First-principles data

clean monoclinic ZrO2(-111) surface, surface Zr atom (bonded to 6 O, and to C of the adsorbate; 0.8 Å below the adsorbate-free surface's top heavy atom) beside intact adsorbed InMe3, coverage 0.75 per nm² by r2SCAN ΔSCF on r2SCAN+rVV10 geometries (remark: its lab check passed, but had no case like this; less sure for a transition metal in a compound) => zirconium 3d5/2 core-electron binding energy shift (ΔCEBE) from the same level in the substrate 0.05 eV, initial-state part of BE(Zr 3d5/2) − BE(substrate Zr 3d5/2) 0.08 eV, Zr 3d5/2 XPS shift due to final-state effects, measured from the substrate's own peak -0.03 eV